{"formula": "IrF5", "sg": "C2/c", "xc": "r2SCAN+rVV10 and HSE06", "electronic permittivity": 3.06, "ionic permittivity": 1.02, "refractive index": 1.75, "birefringence": 0.200, "reflectance below the gap": 0.074, "electronic polarisability [Å³ per formula unit]": 7.34}
{"formula": "ZnMnAl4Se8", "sg": "P-4", "xc": "r2SCAN+rVV10 and HSE06", "electronic permittivity": 5.49, "ionic permittivity": 2.50, "refractive index": 2.34, "birefringence": 0.006, "reflectance below the gap": 0.162, "electronic polarisability [Å³ per formula unit]": 48.5}
{"formula": "La₆MnGe₂S₁₄", "sg": "P3", "xc": "r2SCAN and PBEsol+U", "electronic permittivity": 7.35, "ionic permittivity": 10.1, "refractive index": 2.71, "birefringence": 0.015, "reflectance below the gap": 0.212, "electronic polarisability [Å³ per formula unit]": 88.6}
{"formula": "SrZnOS (strontium zinc oxysulfide)", "sg": "P6₃mc", "xc": "DFT-r2SCAN", "electronic permittivity": 4.39, "ionic permittivity": 5.77, "refractive index": 2.10, "birefringence": 0.177, "reflectance below the gap": 0.125, "electronic polarisability [Å³ per formula unit]": 9.71}